SrRh₃P₃ (C2/m) by r²SCAN -> imaginary part of the dielectric constant due to interband transitions at 0.5 eV 45, imaginary part of the dielectric constant due to interband transitions at 0.75 eV 34, imaginary part of the dielectric constant due to interband transitions at 1 eV 26, imaginary part of the dielectric constant due to interband transitions at 1.25 eV 24, imaginary part of the dielectric constant due to interband transitions at 1.5 eV 22, imaginary part of the dielectric constant due to interband transitions at 2 eV 17
SrCrP2O7 (P21/c) by r2SCAN+U -> m*_DOS (electrons) 12 m_e, conduction band effective density of states Nc at 300 K 1.1e+21 per cm³, energy offset of the next same-spin conduction band 0.00 eV, valence band DOS mass 18 m_e, effective density of states in the valence band at 300 K 2e+21 per cm³, splitting between the top valence band and the next same-spin band 0.00 eV